DFT results

orthorhombic NiGe (Pnma, #62), biaxially strained by -3.6% in the (001) plane, cell otherwise fixed / GGA-PBE / density of states within about 0.2 eV of the Fermi energy: 0.331 states/eV per atom / E(ε) − E(0): 38.66 meV/atom / mean in-plane stress σ∥ (positive = tensile): -13.65 GPa